1. non-crystalline InGaZnO₄ formed by cooling at 3 kelvin per picosecond, Ga atom (bonded to 4 O; 3.92 Å from the defect) at an O vacancy holding one H (charge +1; as H on metal; the missing O was bonded to 2 In and 1 Zn; nearest metals Zn at 1.8 Å, In at 2.1 Å, In at 2.1 Å, Ga at 3.3 Å and Zn at 3.5 Å): DFT (r2SCAN) (remark: not checked against measurements; a learned potential made the glass; without the cell's charged background, about 0.2 eV higher per unit of positive charge; with the core hole its sign may differ) Ga 1s binding energy shift without final-state effects, relative to the Ga average in the defect-free film 0.09 eV, Ga 1s binding energy shift in the initial-state approximation, relative to the same atom without the defect 0.09 eV
2. addition reaction MoOF₄ + H₂O → Mo(OH)₂F₄ in the gas phase: ωB97X-D3(BJ) Mo Hirshfeld charge (first reactant) 1.13 e, reacting H-O bond distance in reactant 2 0.96 angstrom, Mayer bond order of the second reactant's reacting hydrogen–oxygen bond 1.00